DFT results

We ran HSE06 on r2SCAN geometries on an O atom (bonded to 3 In and 1 Zn at 2.10 to 2.28 Å) in amorphous indium zinc oxide with an atomic In:Zn ratio of 2:1 (quenched structure 5, no defects) (remark: such values missed their lab check; a learned potential made the glass; the sign means little, as η is near 1) and found that its C_Q(¹⁷O) is -2.15 MHz.
We ran HSE06 on r2SCAN geometries on an O atom (bonded to 1 Ga and 3 Zn at 1.87 to 2.14 Å) in amorphous indium gallium zinc oxide with an atomic ratio of In:Ga:Zn = 1:1:2 (quenched structure 7, no defects) (remark: such values missed their lab check; a learned potential made the glass) and found that its C_Q(¹⁷O) is -2.34 MHz.
We ran DFT (r2SCAN) on an O atom (bonded to 3 In and 1 Ga; 3.19 Å from the defect) at an O vacancy holding two H (charge 0; as two H on metals; the missing O was bonded to 2 In and 1 Ga; nearest metals In at 1.8 Å, In at 2.1 Å, Ga at 2.9 Å, In at 3.2 Å and In at 3.5 Å) in amorphous indium gallium zinc oxide with an atomic ratio of In:Ga:Zn = 10:1:1 (remark: such values missed their lab check; a learned potential made the glass; the sign means little, as η is near 1) and found that its C_Q(¹⁷O) is -4.36 MHz and its electric field gradient asymmetry parameter is 0.99.
We ran DFT (r2SCAN) on an O atom (bonded to 3 Ga; 2.38 Å from the defect) at interstitial H (charge -1; as H on metal; nearest metals Ga at 1.6 Å, Ga at 1.8 Å, Ga at 2.8 Å, Ga at 2.9 Å and Ga at 3.0 Å) in amorphous Ga2O3 (remark: such values missed their lab check; a learned potential made the glass; usually not the lowest form at this charge) and found that its C_Q(¹⁷O) is 5.35 MHz and its electric field gradient asymmetry parameter is 0.51.
We ran LAK on r2SCAN geometries on an O atom (bonded to 4 Zn; 3.05 Å from the defect) at an O vacancy holding one H (charge +1; as H on metal; the missing O was bonded to 4 Zn; nearest metals Zn at 1.9 Å, Zn at 1.9 Å, Zn at 2.1 Å, Zn at 2.6 Å and Zn at 3.2 Å) in amorphous indium zinc oxide with an atomic In:Zn ratio of 1:5 (remark: such values missed their lab check; a learned potential made the glass) and found that its C_Q(¹⁷O) is -2.11 MHz.
We ran DFT (r2SCAN) on an O atom (bonded to 4 In at 2.06 to 2.42 Å) in amorphous indium zinc oxide with an atomic In:Zn ratio of 5:1 (quenched structure 6, no defects) (remark: such values missed their lab check; a learned potential made the glass) and found that its C_Q(¹⁷O) is 3.36 MHz and its electric field gradient asymmetry parameter is 0.53.
When an O atom (bonded to 3 In and 1 Ga; 3.00 Å from the defect) at an O vacancy (charge +2; the missing O was bonded to 2 In and 1 Ga; nearest metals Ga at 2.0 Å, In at 2.5 Å, In at 3.0 Å, In at 3.2 Å and Ga at 3.4 Å) in amorphous indium gallium oxide with an atomic In:Ga ratio of 3:1 is calculated with HSE06 on r2SCAN geometries (remark: such values missed their lab check; a learned potential made the glass; includes a lasting rearrangement of the glass), the C_Q(¹⁷O) is 2.57 MHz.
When an O atom (bonded to 3 Ga; 2.80 Å from the defect) at interstitial H (charge -1; as a hydroxyl; nearest metals Ga at 2.3 Å, Ga at 2.5 Å, Ga at 2.5 Å, Ga at 2.6 Å and Ga at 2.7 Å) in amorphous indium gallium zinc oxide with an atomic ratio of In:Ga:Zn = 1:4:1 is calculated with LAK on r2SCAN geometries (remark: such values missed their lab check; a learned potential made the glass; it may ionize in a larger cell; metals trap two of the electrons, and in HSE06 such forms are almost never as stable as charge +1), the C_Q(¹⁷O) is 4.93 MHz.
We ran DFT (r2SCAN) on an O atom (of a hydroxyl; neighbours In at 2.32 Å (which has 6 O), In at 2.32 Å (5 O), In at 2.38 Å (5 O); H at 0.977 Å; 0.98 Å from the defect) at an O vacancy holding two H (charge +2; as one H on metal and a hydroxyl; the missing O was bonded to 4 In; nearest metals In at 2.1 Å, In at 2.1 Å, In at 2.4 Å, In at 2.6 Å and In at 3.5 Å) in non-crystalline In2O3 (remark: such values missed their lab check; a learned potential made the glass) and found that its C_Q(¹⁷O) is -5.40 MHz and its electric field gradient asymmetry parameter is 0.56.
When an O atom (bonded to 1 In, 1 Ga and 2 Zn; 3.21 Å from the defect) at an O vacancy with one H 2.3 Å away (charge -1; as H on metal; the missing O was bonded to 1 In and 2 Ga; the metals nearest to the vacant site are Ga at 1.5 Å, Zn at 1.6 Å, Zn at 2.3 Å, Ga at 2.5 Å and Ga at 3.0 Å) in amorphous InGaZnO4 is calculated with HSE06 on r2SCAN geometries (remark: such values missed their lab check; a learned potential made the glass; metals trap two of the electrons, and in HSE06 such forms are almost never as stable as charge +1), the C_Q(¹⁷O) is -1.78 MHz.
We ran HSE06 on r2SCAN geometries on an O atom (bonded to 3 Ga at 1.86 to 1.96 Å) (the lower in coupling of 2 such) in amorphous indium gallium oxide with an atomic In:Ga ratio of 1:5 (quenched structure 7, no defects) (remark: such values missed their lab check; a learned potential made the glass) and found that its C_Q(¹⁷O) is 5.14 MHz.
When an O atom (bonded to 2 Ga and 1 Zn at 1.88 to 1.98 Å) in amorphous indium gallium zinc oxide with an atomic ratio of In:Ga:Zn = 2:3:1 (quenched structure 8, no defects) is calculated with DFT (r2SCAN) (remark: such values missed their lab check; a learned potential made the glass), the C_Q(¹⁷O) is 5.25 MHz and the electric field gradient asymmetry parameter is 0.39.
When an O atom (bonded to 2 Ga and 1 Zn; 3.97 Å from the defect) at an O vacancy holding two H (charge 0; as two H on metals; the missing O was bonded to 3 Ga; nearest metals Ga at 1.7 Å, Ga at 1.9 Å, Ga at 2.0 Å, Ga at 3.2 Å and Zn at 3.2 Å) in amorphous Ga-Zn oxide (Ga:Zn = 5:1) is calculated with HSE06 on r2SCAN geometries (remark: such values missed their lab check; a learned potential made the glass; includes a lasting rearrangement of the glass), the C_Q(¹⁷O) is 5.14 MHz.
We ran DFT (r2SCAN) on an O atom (bonded to 2 Ga and 1 Zn at 1.83 to 1.97 Å) in amorphous gallium zinc oxide with an atomic Ga:Zn ratio of 1:1 (quenched structure 6, no defects) (remark: such values missed their lab check; a learned potential made the glass) and found that its C_Q(¹⁷O) is 4.96 MHz and its electric field gradient asymmetry parameter is 0.52.
We ran DFT (r2SCAN) on an O atom (bonded to 2 In and 1 Ga; 3.18 Å from the defect) at interstitial H (charge +1; as a hydroxyl; nearest metals Ga at 2.4 Å, Ga at 2.5 Å, In at 2.6 Å, Ga at 2.9 Å and In at 3.3 Å) in amorphous indium gallium oxide with an atomic In:Ga ratio of 1:2 (remark: such values missed their lab check; a learned potential made the glass; includes a lasting rearrangement of the glass) and found that its C_Q(¹⁷O) is 5.69 MHz and its electric field gradient asymmetry parameter is 0.15.
When an O atom (bonded to 3 Ga; 2.40 Å from the defect) at an O vacancy with one H 2.3 Å away (charge -1; as H on metal; the missing O was bonded to 2 In and 2 Ga; the metals nearest to the vacant site are In at 1.8 Å, Ga at 2.2 Å, In at 2.4 Å, Ga at 2.4 Å and In at 2.8 Å) in amorphous In-Ga-Zn oxide (In:Ga:Zn = 3:2:1) is calculated with LAK on r2SCAN geometries (remark: such values missed their lab check; a learned potential made the glass; metals trap two of the electrons, and in HSE06 such forms are almost never as stable as charge +1), the C_Q(¹⁷O) is 5.20 MHz.
When an O atom (bonded to 3 In; 2.65 Å from the defect) at an O vacancy holding one H (charge -1; as H on metal; the missing O was bonded to 3 In and 1 Ga; nearest metals In at 2.2 Å, In at 2.6 Å, Ga at 2.7 Å, In at 2.8 Å and In at 3.3 Å) in amorphous In-Ga-Zn oxide (In:Ga:Zn = 5:1:6) is calculated with HSE06 on r2SCAN geometries (remark: such values missed their lab check; a learned potential made the glass; it may ionize in a larger cell; metals trap two of the electrons, and in HSE06 such forms are almost never as stable as charge +1), the C_Q(¹⁷O) is 4.79 MHz.
We ran HSE06 on r2SCAN geometries on an O atom (bonded to 2 In and 2 Zn; 2.97 Å from the defect) at an O vacancy (charge 0; the missing O was bonded to 1 In, 1 Ga and 1 Zn; nearest metals Ga at 1.7 Å, Zn at 1.7 Å, In at 2.2 Å, In at 3.0 Å and Zn at 3.3 Å) in amorphous indium gallium zinc oxide with an atomic ratio of In:Ga:Zn = 2:1:3 (remark: such values missed their lab check; a learned potential made the glass) and found that its C_Q(¹⁷O) is 3.07 MHz.
When an O atom (bonded to 1 In, 1 Ga and 1 Zn; to 1 In, 2 Ga and 1 Zn without the defect; 3.15 Å from the defect) at an O vacancy with one H 2.1 Å away (charge -1; as H on metal; the missing O was bonded to 1 In, 1 Ga and 1 Zn; the metals nearest to the vacant site are Zn at 1.5 Å, Ga at 1.6 Å, In at 2.4 Å, Ga at 3.1 Å and Zn at 3.3 Å) in amorphous indium gallium zinc oxide with an atomic ratio of In:Ga:Zn = 1:3:2 is calculated with LAK on r2SCAN geometries (remark: such values missed their lab check; a learned potential made the glass; the structure isn't a minimum in HSE06; metals trap two of the electrons, and in HSE06 such forms are almost never as stable as charge +1), the C_Q(¹⁷O) is -3.06 MHz.
We ran LAK on r2SCAN geometries on an O atom (bonded to 1 Ga and 3 Zn; 3.93 Å from the defect) at interstitial H (charge +1; as a hydroxyl; nearest metals Zn at 2.3 Å, Zn at 2.5 Å, Zn at 2.5 Å, Zn at 2.6 Å and Zn at 2.7 Å) in amorphous Ga-Zn oxide (Ga:Zn = 1:5) (remark: such values missed their lab check; a learned potential made the glass) and found that its C_Q(¹⁷O) is 3.24 MHz.
When an O atom (bonded to 4 In at 2.13 to 2.29 Å) in amorphous indium gallium zinc oxide with an atomic ratio of In:Ga:Zn = 3:1:1 (quenched structure 6, no defects) is calculated with DFT (r2SCAN) (remark: such values missed their lab check; a learned potential made the glass), the C_Q(¹⁷O) is -3.24 MHz and the electric field gradient asymmetry parameter is 0.56.
When an O atom (bonded to 3 In and 1 Zn at 2.15 to 2.24 Å) in amorphous In-Ga-Zn oxide (In:Ga:Zn = 4:1:1) (defect-free, quenched sample 6) is calculated with HSE06 on r2SCAN geometries (remark: such values missed their lab check; a learned potential made the glass), the C_Q(¹⁷O) is -0.93 MHz.
When an O atom (bonded to 3 In and 1 Zn; 2.76 Å from the defect) at an O vacancy (charge +2; the missing O was bonded to 2 In and 2 Zn; nearest metals In at 2.2 Å, Zn at 2.3 Å, Zn at 2.5 Å, In at 2.7 Å and Zn at 2.9 Å) in amorphous indium zinc oxide with an atomic In:Zn ratio of 1:1 is calculated with HSE06 on r2SCAN geometries (remark: such values missed their lab check; a learned potential made the glass; includes a lasting rearrangement of the glass), the C_Q(¹⁷O) is -4.23 MHz.
When an O atom (bonded to 2 Ga and 1 Zn; 2.78 Å from the defect) at interstitial H (charge -1; as H on metal; nearest metals Ga at 1.6 Å, Zn at 2.1 Å, Zn at 2.8 Å, Ga at 2.9 Å and Zn at 3.5 Å) in amorphous Ga-Zn oxide (Ga:Zn = 2:1) is calculated with DFT (r2SCAN) (remark: such values missed their lab check; a learned potential made the glass; usually not the lowest form at this charge; includes a lasting rearrangement of the glass), the C_Q(¹⁷O) is 5.64 MHz and the electric field gradient asymmetry parameter is 0.08.